Within ωB97M-V/SMD//B3LYP-D4 with no outer waters, aqueous [Hf(C5H7NO4)(OH)2(H2O)2] (distorted pentagonal bipyramidal, singlet, ligand bound by 1 amine N and 2 carboxyl O; ligand, in any protonation state: L-glutamate) is found to have a WBI_max(Hf–OH₂) of 0.34.